| Crystal | System | Functional | Remark | O 1s binding energy (referenced to the vacuum level of the adsorbate-free surface, calibrated to one measured line) [eV] | O 1s relative binding energy (substrate line set to zero) [eV] |
|---|---|---|---|---|---|
| low-cristobalite SiO2 (101) facet terminated by single silanols at 4.9/nm² | surface O atom (bonded to Si, and to Ru of the adsorbate; 0.5 Å below the adsorbate-free surface's top heavy atom) beside the adsorbed product of the step O-Ru(C5H5)(CO)2* + H2O → O-Ru(OH)(CO)2* + CpH (earlier: RuCpEt(CO)2 binds at O-H and loses Et as C2H6), surface coverage 0.61 nm⁻² | PBEsol ΔSCF on r²SCAN+rVV10 geometries | its lab check passed, but had no case like this; the product may have lower forms | 536.48 | -1.47 |